Simulation summary

amorphous oxide with a metal composition of In:Ga:Zn = 2:3:1, O atom (bonded to 3 Ga; 2.78 Å from the defect) at an O vacancy (charge 0; the missing O was bonded to 1 In and 2 Ga; nearest metals In at 1.3 Å, Ga at 1.8 Å, Ga at 2.4 Å, In at 3.3 Å and Zn at 3.5 Å) by r2SCAN (remark: such values missed their lab check; a learned potential made the glass) → ¹⁷O quadrupolar coupling constant C_Q 5.36 MHz, asymmetry parameter of the nuclear quadrupole interaction 0.10